First-principles data

[r2SCAN+rVV10] C28H28Br2Cd2N4O10(011) surface (P-1), terminated by H over H and H, from the bulk band edges: IP = 5.75 eV
[r²SCAN] PtSnSe (Pca21), (021) surface, ending in half a plane of Se over Pt, from the bulk band edges: IP = 5.37 eV
[r2SCAN+rVV10] Cs2IrCl6 (Fm-3m), (111) surface, ending in Cs over 3 Cl, from the bulk band edges: IP = 5.83 eV
[r²SCAN] Ge3(PO4)F3(1-11) surface (P1), terminated by F (out of OF) over O, from the bulk band edges: IP = 7.53 eV
[r²SCAN] LiAlSi (F-43m), (311) surface, ending in half a plane of Li over Si, from the bulk band edges: IP = 4.23 eV
[HSE] Cu2CdGeTe2Se2(11-1) surface (C2), terminated by CuSe over CuTe, from the bulk band edges: IP = 5.84 eV
[HSE] SrCa8Sb6 (R-3), (11-23) surface, ending in 3 Ca over 3 Sb, from the bulk band edges: IP = 3.28 eV
[HSE] Ca2NbN3(11-1) surface (C2/c), terminated by half a layer of Ca2N2 over CaNb, from the bulk band edges: IP = 3.42 eV